Computed values

Mg₇NiMn₆O₁₄ (R-3) by r²SCAN+U => lead of parallel spins over the best other order -32 meV per magnetic atom
Mg₁₁Ni₂Mn₇Ge₁₀O₄₀ (R-3m) by r²SCAN+U => lead of parallel spins over the best other order -34.3 meV per magnetic atom
V₃O₄ (I4₁md) by r²SCAN+U => lead of parallel spins over the best other order -64 meV per magnetic atom
MgMn7 (Im-3m) by r2SCAN => lead of parallel spins over the best other order -220 meV per magnetic atom
CrMnAsF (Pmmn) by r²SCAN+rVV10 => lead of parallel spins over the best other order -208 meV per magnetic atom
Cr₂Ge₃O₁₀ (Cm) by r²SCAN+rVV10 => lead of parallel spins over the best other order 10 meV per magnetic atom
Ti₂Co₃CuGa₂ (P4₂/mcm) by r2SCAN => lead of parallel spins over the best other order 8 meV per magnetic atom
Ni₃TiO₅ (R-3m) by r²SCAN+U (remark: the magnetic order is undecided) => lead of parallel spins over the best other order -51 meV per magnetic atom
FeNb3Se8 (P-3m1) by r²SCAN+rVV10 => lead of parallel spins over the best other order -33 meV per magnetic atom
Co₂Ni₆Cu₂H₅ (P-3m1) by r2SCAN (remark: the magnetic order is undecided) => lead of parallel spins over the best other order -3 meV per magnetic atom
Ni2InGaO5 (P-1) by r²SCAN+U => lead of parallel spins over the best other order -48 meV per magnetic atom
Fe4Mo2O9 (P-1) by r²SCAN+U => lead of parallel spins over the best other order -270 meV per magnetic atom
Pa₂CrSi₂ (Immm) by r2SCAN (remark: the magnetic order is undecided) => lead of parallel spins over the best other order -3 meV per magnetic atom
Co₇Ge (Im-3m) by r2SCAN => lead of parallel spins over the best other order 123 meV per magnetic atom
NaCu₂O₂ (C2/m) by r²SCAN+U => lead of parallel spins over the best other order -6 meV per magnetic atom
trivanadium pentoxide (V₃O₅) (Cc) by r²SCAN+U => lead of parallel spins over the best other order -5.5 meV per magnetic atom
FeTiO₃F (Cc) by r²SCAN+U => lead of parallel spins over the best other order -117 meV per magnetic atom
SrCuO₂ (P6/mmm) by r²SCAN+U (remark: the magnetic order is undecided) => lead of parallel spins over the best other order -99 meV per magnetic atom
VFe2B4 (Immm) by r2SCAN => lead of parallel spins over the best other order -21 meV per magnetic atom
Fe₂NiPdAl₄ (P4/mmm) by r²SCAN+rVV10 => lead of parallel spins over the best other order -114 meV per magnetic atom
HfW4O12 (P-1) by r²SCAN+U => lead of parallel spins over the best other order -13 meV per magnetic atom
BiNi2TiO6 (R3) by r²SCAN+U+rVV10 => lead of parallel spins over the best other order -11 meV per magnetic atom
CaNdCo₂ (R3m) by r2SCAN (remark: 4f moments left out) => lead of parallel spins over the best other order -37 meV per magnetic atom
Fe₂VO₅ (C2/c) by r²SCAN+U => lead of parallel spins over the best other order -71.3 meV per magnetic atom
KNiO2 (C2/m) by r2SCAN (remark: the magnetic order is undecided) => lead of parallel spins over the best other order 0.0 meV per magnetic atom
Mn2VO5 (C2/c) by r²SCAN+U => lead of parallel spins over the best other order -12.5 meV per magnetic atom